DFT results

formula & system & functional & result \\
\hline
gaseous AlH2(NHtBu) & name: (tert-butylamido)dihydridoaluminium & ωB97M-V//ωB97X-D3(BJ) & contribution of nitrogen 2p atomic orbitals to the molecular orbital that loses an electron on vertical ionization 74 %; contribution of carbon 2p atomic orbitals to the molecular orbital that loses an electron on vertical ionization 12 %; contribution of aluminum 3p atomic orbitals to the molecular orbital that loses an electron on vertical ionization 8 %; root-mean-square radius of the orbital emptied on vertical ionisation 1.5 angstrom \\
gaseous TaCl4(NHtBu) & name: (tert-butylamido)tetrachlorotantalum & ωB97M-V//ωB97X-D3(BJ) & contribution of nitrogen 2p atomic orbitals to the molecular orbital that loses an electron on vertical ionization 55 %; contribution of chlorine 3p atomic orbitals to the molecular orbital that loses an electron on vertical ionization 22 %; contribution of carbon 2p atomic orbitals to the molecular orbital that loses an electron on vertical ionization 12 %; contribution of tantalum 5d atomic orbitals to the molecular orbital that loses an electron on vertical ionization 6 %; root-mean-square radius of the orbital emptied on vertical ionisation 2.0 angstrom \\
gaseous MgH(NHMe) & name: hydrido(methylamido)magnesium & ωB97M-V//ωB97X-D3(BJ) & contribution of nitrogen 2p atomic orbitals to the molecular orbital that loses an electron on vertical ionization 85 %; contribution of hydrogen 1s atomic orbitals to the molecular orbital that loses an electron on vertical ionization 10 %; root-mean-square radius of the orbital emptied on vertical ionisation 1.3 angstrom \\
gaseous Zr(NMe2)4 & name: tetrakis(dimethylamido)zirconium (TDMAZ) & ωB97M-V//ωB97X-D3(BJ) & contribution of nitrogen 2p atomic orbitals to the molecular orbital that loses an electron on vertical ionization 75 %; contribution of hydrogen 1s atomic orbitals to the molecular orbital that loses an electron on vertical ionization 18 %; root-mean-square radius of the orbital emptied on vertical ionisation 2.3 angstrom \\
gaseous MgH(NH2) & name: amidohydridomagnesium & ωB97M-V//ωB97X-D3(BJ) & contribution of nitrogen 2p atomic orbitals to the molecular orbital that loses an electron on vertical ionization 98 %; root-mean-square radius of the orbital emptied on vertical ionisation 1.1 angstrom \\
gaseous SnMe3(NHtBu) & name: (tert-butylamido)trimethyltin & ωB97M-V//ωB97X-D3(BJ) & contribution of nitrogen 2p atomic orbitals to the molecular orbital that loses an electron on vertical ionization 75 %; contribution of carbon 2p atomic orbitals to the molecular orbital that loses an electron on vertical ionization 16 %; root-mean-square radius of the orbital emptied on vertical ionisation 1.7 angstrom \\
gaseous SnCl2(NH2)2 & name: diamidodichlorotin & ωB97M-V//ωB97X-D3(BJ) & contribution of nitrogen 2p atomic orbitals to the molecular orbital that loses an electron on vertical ionization 85 %; contribution of chlorine 3p atomic orbitals to the molecular orbital that loses an electron on vertical ionization 11 %; root-mean-square radius of the orbital emptied on vertical ionisation 1.7 angstrom \\
gaseous SnCl(NH2)3 & name: triamidochlorotin & ωB97M-V//ωB97X-D3(BJ) & contribution of nitrogen 2p atomic orbitals to the molecular orbital that loses an electron on vertical ionization 84 %; contribution of chlorine 3p atomic orbitals to the molecular orbital that loses an electron on vertical ionization 10 %; root-mean-square radius of the orbital emptied on vertical ionisation 1.6 angstrom \\
gaseous MgF(NH2) & name: amidofluoromagnesium & ωB97M-V//ωB97X-D3(BJ) & contribution of nitrogen 2p atomic orbitals to the molecular orbital that loses an electron on vertical ionization 98 %; root-mean-square radius of the orbital emptied on vertical ionisation 1.1 angstrom \\
gaseous GaCl2(NEt2) & name: dichloro(diethylamido)gallium & ωB97M-V//ωB97X-D3(BJ) & contribution of nitrogen 2p atomic orbitals to the molecular orbital that loses an electron on vertical ionization 69 %; contribution of carbon 2p atomic orbitals to the molecular orbital that loses an electron on vertical ionization 12 %; contribution of hydrogen 1s atomic orbitals to the molecular orbital that loses an electron on vertical ionization 7 %; contribution of gallium 4p atomic orbitals to the molecular orbital that loses an electron on vertical ionization 4 %; root-mean-square radius of the orbital emptied on vertical ionisation 1.6 angstrom \\
gaseous TiCl3(NEtMe) & name: trichloro(ethylmethylamido)titanium & ωB97M-V//ωB97X-D3(BJ) & contribution of nitrogen 2p atomic orbitals to the molecular orbital that loses an electron on vertical ionization 56 %; contribution of titanium 3d atomic orbitals to the molecular orbital that loses an electron on vertical ionization 12 %; contribution of chlorine 3p atomic orbitals to the molecular orbital that loses an electron on vertical ionization 11 %; contribution of hydrogen 1s atomic orbitals to the molecular orbital that loses an electron on vertical ionization 11 %; contribution of carbon 2p atomic orbitals to the molecular orbital that loses an electron on vertical ionization 7 %; root-mean-square radius of the orbital emptied on vertical ionisation 1.8 angstrom \\
gaseous Sb(NH2)3 & name: triamidoantimony & ωB97M-V//ωB97X-D3(BJ) & contribution of nitrogen 2p atomic orbitals to the molecular orbital that loses an electron on vertical ionization 55 %; contribution of antimony 5p atomic orbitals to the molecular orbital that loses an electron on vertical ionization 26 %; contribution of antimony 5s atomic orbitals to the molecular orbital that loses an electron on vertical ionization 14 %; root-mean-square radius of the orbital emptied on vertical ionisation 1.9 angstrom \\
gaseous Nb(NH2)5 & name: pentaamidoniobium & ωB97M-V//ωB97X-D3(BJ) & contribution of nitrogen 2p atomic orbitals to the molecular orbital that loses an electron on vertical ionization 96 %; root-mean-square radius of the orbital emptied on vertical ionisation 2.3 angstrom \\
gaseous CF3NF2 & name: pentafluoromethylamine & ωB97M-V//ωB97X-D3(BJ) & contribution of nitrogen 2p atomic orbitals to the molecular orbital that loses an electron on vertical ionization 46 %; contribution of fluorine 2p atomic orbitals to the molecular orbital that loses an electron on vertical ionization 41 %; contribution of nitrogen 2s atomic orbitals to the molecular orbital that loses an electron on vertical ionization 8 %; root-mean-square radius of the orbital emptied on vertical ionisation 1.3 angstrom \\
gaseous GeF3(NH2) & name: aminotrifluorogermane & ωB97M-V//ωB97X-D3(BJ) & contribution of nitrogen 2p atomic orbitals to the molecular orbital that loses an electron on vertical ionization 88 %; contribution of fluorine 2p atomic orbitals to the molecular orbital that loses an electron on vertical ionization 5 %; root-mean-square radius of the orbital emptied on vertical ionisation 1.2 angstrom \\
gaseous NHSiMe3 & name: trimethylsilylaminyl radical & ωB97M-V//ωB97X-D3(BJ) & contribution of nitrogen 2p atomic orbitals to the molecular orbital that loses an electron on vertical ionization 67 %; contribution of carbon 2p atomic orbitals to the molecular orbital that loses an electron on vertical ionization 19 %; contribution of nitrogen 2s atomic orbitals to the molecular orbital that loses an electron on vertical ionization 5 %; root-mean-square radius of the orbital emptied on vertical ionisation 1.7 angstrom \\
gaseous HfF4(NH3) & name: amminetetrafluorohafnium & ωB97M-V//ωB97X-D3(BJ) & contribution of nitrogen 2p atomic orbitals to the molecular orbital that loses an electron on vertical ionization 50 %; contribution of fluorine 2p atomic orbitals to the molecular orbital that loses an electron on vertical ionization 42 %; contribution of nitrogen 2s atomic orbitals to the molecular orbital that loses an electron on vertical ionization 4 %; root-mean-square radius of the orbital emptied on vertical ionisation 1.9 angstrom \\
gaseous AsN & name: arsenic mononitride & ωB97M-V//ωB97X-D3(BJ) & contribution of nitrogen 2p atomic orbitals to the molecular orbital that loses an electron on vertical ionization 64 %; contribution of arsenic 4p atomic orbitals to the molecular orbital that loses an electron on vertical ionization 16 %; contribution of nitrogen 2s atomic orbitals to the molecular orbital that loses an electron on vertical ionization 11 %; contribution of arsenic 4s atomic orbitals to the molecular orbital that loses an electron on vertical ionization 5 %; portion of the vertically ionised orbital falling outside the shells occupied in the free atoms 4 %; root-mean-square radius of the orbital emptied on vertical ionisation 1.4 angstrom \\
gaseous WF5(NHtBu) & name: (tert-butylamido)pentafluorotungsten & ωB97M-V//ωB97X-D3(BJ) & contribution of nitrogen 2p atomic orbitals to the molecular orbital that loses an electron on vertical ionization 56 %; contribution of carbon 2p atomic orbitals to the molecular orbital that loses an electron on vertical ionization 16 %; contribution of tungsten 5d atomic orbitals to the molecular orbital that loses an electron on vertical ionization 12 %; contribution of fluorine 2p atomic orbitals to the molecular orbital that loses an electron on vertical ionization 11 %; root-mean-square radius of the orbital emptied on vertical ionisation 1.7 angstrom \\
gaseous Sn(NMe2)4 & name: tetrakis(dimethylamido)tin (TDMASn) & ωB97M-V//ωB97X-D3(BJ) & contribution of nitrogen 2p atomic orbitals to the molecular orbital that loses an electron on vertical ionization 78 %; contribution of hydrogen 1s atomic orbitals to the molecular orbital that loses an electron on vertical ionization 18 %; root-mean-square radius of the orbital emptied on vertical ionisation 2.3 angstrom \\
gaseous SnMe3(dmp) & name: (3-dimethylaminopropyl)trimethyltin & ωB97M-V//ωB97X-D3(BJ) & contribution of nitrogen 2p atomic orbitals to the molecular orbital that loses an electron on vertical ionization 52 %; contribution of carbon 2p atomic orbitals to the molecular orbital that loses an electron on vertical ionization 23 %; contribution of hydrogen 1s atomic orbitals to the molecular orbital that loses an electron on vertical ionization 17 %; root-mean-square radius of the orbital emptied on vertical ionisation 2.4 angstrom \\
gaseous BMe2(NMe2) & name: (dimethylamino)dimethylborane & ωB97M-V//ωB97X-D3(BJ) & contribution of nitrogen 2p atomic orbitals to the molecular orbital that loses an electron on vertical ionization 63 %; contribution of hydrogen 1s atomic orbitals to the molecular orbital that loses an electron on vertical ionization 20 %; contribution of boron 2p atomic orbitals to the molecular orbital that loses an electron on vertical ionization 9 %; contribution of carbon 2p atomic orbitals to the molecular orbital that loses an electron on vertical ionization 7 %; root-mean-square radius of the orbital emptied on vertical ionisation 1.6 angstrom \\
gaseous SbH(NHMe)2 & name: hydridobis(methylamido)antimony & ωB97M-V//ωB97X-D3(BJ) & contribution of nitrogen 2p atomic orbitals to the molecular orbital that loses an electron on vertical ionization 85 %; contribution of hydrogen 1s atomic orbitals to the molecular orbital that loses an electron on vertical ionization 11 %; root-mean-square radius of the orbital emptied on vertical ionisation 2.1 angstrom \\
gaseous nPrNH2 & name: propylamine & ωB97M-V//ωB97X-D3(BJ) & contribution of nitrogen 2p atomic orbitals to the molecular orbital that loses an electron on vertical ionization 72 %; contribution of carbon 2p atomic orbitals to the molecular orbital that loses an electron on vertical ionization 16 %; contribution of nitrogen 2s atomic orbitals to the molecular orbital that loses an electron on vertical ionization 5 %; contribution of hydrogen 1s atomic orbitals to the molecular orbital that loses an electron on vertical ionization 5 %; root-mean-square radius of the orbital emptied on vertical ionisation 1.5 angstrom \\
gaseous ZnCl(NEtMe) & name: chloro(ethylmethylamido)zinc & ωB97M-V//ωB97X-D3(BJ) & contribution of nitrogen 2p atomic orbitals to the molecular orbital that loses an electron on vertical ionization 75 %; contribution of hydrogen 1s atomic orbitals to the molecular orbital that loses an electron on vertical ionization 18 %; root-mean-square radius of the orbital emptied on vertical ionisation 1.5 angstrom \\
gaseous Cu(OH)(Me-amd) & name: (N,N'-dimethylacetamidinato)(hydroxo)copper & ωB97M-V//ωB97X-D3(BJ) & contribution of nitrogen 2p atomic orbitals to the molecular orbital that loses an electron on vertical ionization 83 %; contribution of hydrogen 1s atomic orbitals to the molecular orbital that loses an electron on vertical ionization 10 %; root-mean-square radius of the orbital emptied on vertical ionisation 1.8 angstrom \\
gaseous Ta(NEt)H3 & name: (ethylimido)trihydridotantalum & ωB97M-V//ωB97X-D3(BJ) & contribution of nitrogen 2p atomic orbitals to the molecular orbital that loses an electron on vertical ionization 54 %; contribution of tantalum 5d atomic orbitals to the molecular orbital that loses an electron on vertical ionization 23 %; contribution of hydrogen 1s atomic orbitals to the molecular orbital that loses an electron on vertical ionization 15 %; contribution of carbon 2p atomic orbitals to the molecular orbital that loses an electron on vertical ionization 5 %; root-mean-square radius of the orbital emptied on vertical ionisation 1.5 angstrom \\
gaseous GeCl(NMe2) & name: chloro(dimethylamido)germanium & ωB97M-V//ωB97X-D3(BJ) & contribution of nitrogen 2p atomic orbitals to the molecular orbital that loses an electron on vertical ionization 64 %; contribution of hydrogen 1s atomic orbitals to the molecular orbital that loses an electron on vertical ionization 16 %; contribution of germanium 4p atomic orbitals to the molecular orbital that loses an electron on vertical ionization 10 %; contribution of chlorine 3p atomic orbitals to the molecular orbital that loses an electron on vertical ionization 5 %; contribution of carbon 2p atomic orbitals to the molecular orbital that loses an electron on vertical ionization 4 %; root-mean-square radius of the orbital emptied on vertical ionisation 1.6 angstrom \\
gaseous SiMe3(NC4H8) & name: trimethyl(pyrrolidino)silane & ωB97M-V//ωB97X-D3(BJ) & contribution of nitrogen 2p atomic orbitals to the molecular orbital that loses an electron on vertical ionization 68 %; contribution of hydrogen 1s atomic orbitals to the molecular orbital that loses an electron on vertical ionization 15 %; contribution of carbon 2p atomic orbitals to the molecular orbital that loses an electron on vertical ionization 12 %; root-mean-square radius of the orbital emptied on vertical ionisation 1.6 angstrom \\
gaseous APTES & name: (3-aminopropyl)triethoxysilane & ωB97M-V//ωB97X-D3(BJ) & contribution of nitrogen 2p atomic orbitals to the molecular orbital that loses an electron on vertical ionization 71 %; contribution of carbon 2p atomic orbitals to the molecular orbital that loses an electron on vertical ionization 15 %; contribution of hydrogen 1s atomic orbitals to the molecular orbital that loses an electron on vertical ionization 5 %; contribution of nitrogen 2s atomic orbitals to the molecular orbital that loses an electron on vertical ionization 4 %; root-mean-square radius of the orbital emptied on vertical ionisation 1.5 angstrom \\
gaseous tmeda & name: tetramethylethylenediamine & ωB97M-V//ωB97X-D3(BJ) & contribution of nitrogen 2p atomic orbitals to the molecular orbital that loses an electron on vertical ionization 69 %; contribution of hydrogen 1s atomic orbitals to the molecular orbital that loses an electron on vertical ionization 22 %; contribution of carbon 2p atomic orbitals to the molecular orbital that loses an electron on vertical ionization 4 %; contribution of nitrogen 2s atomic orbitals to the molecular orbital that loses an electron on vertical ionization 4 %; root-mean-square radius of the orbital emptied on vertical ionisation 2.2 angstrom \\
gaseous SnMe3(NMe2) & name: (dimethylamido)trimethyltin & ωB97M-V//ωB97X-D3(BJ) & contribution of nitrogen 2p atomic orbitals to the molecular orbital that loses an electron on vertical ionization 70 %; contribution of hydrogen 1s atomic orbitals to the molecular orbital that loses an electron on vertical ionization 17 %; contribution of carbon 2p atomic orbitals to the molecular orbital that loses an electron on vertical ionization 8 %; root-mean-square radius of the orbital emptied on vertical ionisation 1.6 angstrom \\